gas-phase dissociative ionization e⁻ + Si(NHMe) → Si + NHMe⁺ (rearranged) + 2 e⁻ by ωB97M-V//ωB97X-D3(BJ) (remark: not checked against measurements) => thermochemical threshold at 0 K 10.13 eV
monoclinic zirconium dioxide (P2₁/c, #14), Ru substituting for Zr, spin magnetic moments of 3 and 2 μB in charge states +1 and 0, respectively by DD-r²SCAN (remark: such values missed their lab check) => emission FWHM at 0 K for electron capture in charge state +1 0.54 eV
4H-silicon carbide, complex formed by a H interstitial defect and an O interstitial defect, 4H polytype, charge +1, on the C site with 4 Si at 1.88 to 1.90 Å, atom: C with 1 H at 1.09 Å, 1 O at 1.42 Å and 2 Si at 1.83 to 1.84 Å, 1.1 Å from the defect by r²SCAN => ground-state Bader charge of C -0.83 e, C Bader charge variation ΔQ with respect to the perfect lattice 1.90 e
amorphous Ga₂O₃, O atom (bonded to 3 Ga; 2.42 Å from the defect) at an O vacancy holding one H (charge -1; as H on metal; the missing O was bonded to 3 Ga; nearest metals Ga at 1.3 Å, Ga at 1.6 Å, Ga at 2.6 Å, Ga at 3.5 Å and Ga at 3.5 Å) by r²SCAN (remark: not checked against measurements; a learned potential made the glass; metals trap two of the electrons, and in HSE06 such forms are almost never as stable as charge +1; without the cell's charged background, about 0.2 eV higher per unit of positive charge; with the core hole its sign may differ) => O 1s BE shift (initial state only) vs. mean O BE of the defect-free film -0.12 eV, initial-state O 1s core-level binding energy shift relative to the same atom in the defect-free structure 0.04 eV